First-principles data

| Formula | Space group | Case | Functional | Remark | Isotropic ²⁷Al hyperfine coupling a [MHz] | Axial ²⁷Al hyperfine coupling b (A∥ = a + 2b) [MHz] |
|---|---|---|---|---|---|---|
| wurtzite AlN | P63mc | Sc on Al's site next to Y on Al's site, charge -1, spin 1/2, about C1 symmetry, nucleus: Al with 4 N at 1.83 to 1.91 Å, 3.13 Å from the atom with the most spin | PBEsol on HSE06 geometries | the isotropic part lacks core polarization | 26.3 | 0.72 |
| sapphire (Al2O3) | - | Rh dopant on an Al site, charge -2, spin 1, about C3 symmetry, nucleus: Al with 6 O at 1.81 to 2.08 Å, 2.75 Å from the atom with the most spin, mean of 3 alike | HSE | the isotropic part lacks core polarization | -2.31 | 0.78 |